We ran r2SCAN+rVV10 on Cd replacing Ga in CrPt9Ga2 in P4/mmm (1 in 8) (remark: doubtful: it includes the strain energy of another functional's geometry) and found that its substitution energy is 0.79 eV. When Pd10CdNi in C2/m is calculated with hybrid DFT (HSE06), the magnetic moment is 0.32 μB/atom. When Pt replacing Rh (next to 10 Ir and 2 Rh) in Ir5Rh3 in Cmmm (1 in 12) is calculated with rev-vdW-DF2, the density of states within about 0.4 eV of the Fermi level is 1.095 states/eV per atom. We ran DFT (r2SCAN) on BeZn3HgTe5 in P1 and found that its formation energy is -0.46 eV/atom. When Y2CoZn in Fm-3m is calculated with hybrid DFT (HSE06), the density of states within about 0.4 eV of the Fermi level is 0.541 states/eV per atom. We ran DFT (r2SCAN) on neutral Mg on the Co site in MgRhCoSi in F-43m (32-atom cell) and found that its density of states within about 0.4 eV of the Fermi level is 0.401 states/eV per atom. Experiment gives Co (Fm-3m) a mean surface energy of 1.95 J/m² (solid at melting point). We ran MEAM (force field) on the (0001) surface of Co in P6/mmm (10.4 Å film) and found that its surface energy is 2.05 J/m2. Measurements on LuPO4 (I41/amd) find a band gap of 8.27 eV (approximate value). When LuPO4 in P4/nbm is calculated with hybrid DFT (HSE06), the calculated band gap is 6.39 eV. We ran DFT-PBEsol on a (10-10)-oriented film of Sc3IrGa2Al3 (about 12 Å thick (on the ordered crystal's own axes), with Si for the outermost Ga) and found that its density of states within about 0.2 eV of the Fermi level is 0.509 states/eV per atom. We ran PET-OMat-S (machine-learned potential) on a (100)-oriented NaNiO2 surface in Pmmn (5.6 Å film) and found that its surface energy is 1.56 J/m2. When a (100)-oriented BaPtGa3 surface in I4mm (13.4 Å film) is calculated with hybrid DFT (HSE06), the work function is 3.45 eV. We ran DFT (LDA) on LiAgHgSnS3Te in P1 (remark: doubtful: the gap is so narrow that the bands may be inverted) and found that its electron effective mass is 0.08 m_e.